DFT results

When SnZnTl2Se4 [I-42m, No. 121] is calculated with r²SCAN+SOC, the hole mass (harmonic mean over directions) is 0.608 m_e. We ran DFT (PBEsol) on PdRhAs(100) [P4/nmm, No. 129] (7.7 Å film) and found that its calculated band gap is 0.00 eV. We ran PBEsol+DMFT on a neutral zirconium interstitial in Mn2ZrLiSe6 [P-3m1, No. 164] (30-atom cell) and found that its largest lasting moment of a d shell in the paramagnet is 4.322 μB and its largest instantaneous moment of a d shell is 4.384 μB. When potassium on the barium site in Al4Ba [I4/mmm, No. 139] (20% K) is calculated with DFT (r2SCAN), the lattice constant a is 4.526 Å, the lattice constant c is 11.43 Å, the mean distance from the doped site to its 16 nearest neighbours is 3.554 Å and the change in volume per atom is -0.593 %.